DFT results

formula & space group & system & functional & result \\
\hline
NdPt2Si2 & I4/mmm & - & LDA & calculated band gap 0.0 eV \\
HfZrCSe & No. 187 & - & r2SCAN & density 9.256 g/cm³; mean distance to the nearest neighbour 2.431 Å; lattice constant a 3.457 Å; lattice constant c 12.50 Å; mean distance from Se to its 6 nearest neighbours 2.781 Å \\
La2AlFeO6 & No. 166 & (2,2) superlattice & vdW-DF2 & net moment 0.3 μB/atom \\
cubic CaGeO3 perovskite & Pm-3m & - & HSE06 & hole mass (harmonic mean over directions) 0.913 m_e \\